Simulation summary

DFT-r2SCAN gives orthorhombic LaPd4As2 in Cmmm a L* value of 75, a CIE a* of 3, a CIE b* of 0.00 and a chroma (C*ab) of 3. r2SCAN+rVV10 gives tetragonal Sr4SbP2 in I-42d a L* value of 55, a CIE a* of -2, a CIE b* of -18 and a chroma (C*ab) of 18. DFT-r2SCAN predicts that tetragonal Hf2Ir in I4/mcm has a L* value of 76, a CIE a* of 3, a CIE b* of 0.00 and a chroma (C*ab) of 3. DFT-r2SCAN predicts that Sc5Pd2Al4 in Pbam has a L* value of 80, a CIE a* of -2, a CIE b* of 3 and a chroma (C*ab) of 3. DFT-r2SCAN predicts that tetragonal ScGa2 in I4_1/amd has a L* value of 83, a CIE a* of -1, a CIE b* of 3 and a chroma (C*ab) of 3. DFT-r2SCAN gives Mo2FeCo3 in P63/mmc a L* value of 82, a CIE a* of 0.00, a CIE b* of 0.00 and a chroma (C*ab) of 1. DFT-r2SCAN gives tetragonal ScMgPd4Ga2 in P4/mmm a L* value of 71, a CIE a* of 1, a CIE b* of 4 and a chroma (C*ab) of 4. DFT-r2SCAN predicts that monoclinic Sc5GeS5 in C2/m has a L* value of 61, a CIE a* of 2, a CIE b* of 0.00 and a chroma (C*ab) of 2. DFT-r2SCAN predicts that tetragonal Pt12In3Al in P4/mmm has a L* value of 85, a CIE a* of -7, a CIE b* of 5 and a chroma (C*ab) of 8. DFT-r2SCAN predicts that PdRhTe3 in Cmc21 has a L* value of 76, a CIE a* of -2, a CIE b* of 0.00 and a chroma (C*ab) of 2. DFT-r2SCAN predicts that trigonal LaScCu2Ge2 in P-3m1 has a L* value of 74, a CIE a* of -5, a CIE b* of 5 and a chroma (C*ab) of 7. DFT-r2SCAN gives La6CN2F3 in C2/m a L* value of 64, a CIE a* of 12, a CIE b* of 29 and a chroma (C*ab) of 31.